compound & symmetry & system & method & result \\
\hline
FeTeSe & Pmn21 & - & MACE-MPA-0 (machine-learned potential) & lowest ω$_{opt}$(Γ) (< 0 if imaginary) 94.18 cm⁻¹ \\
orthorhombic Ru$_{2}$AsS & #25 & - & PBEsol & average volume per atom 15.2 Å^3/atom \\
trigonal Al$_{3}$As$_{2}$Sb & #156 & - & PBEsol & theoretical bandgap 0.76 eV \\
AgAlTe2O8 & P2/c & on the lattice of AgAlW2O8 & PBEsol & density of states N(E) averaged over approximately E$_{F}$ ± 0.4 eV 0.205 states/eV per atom \\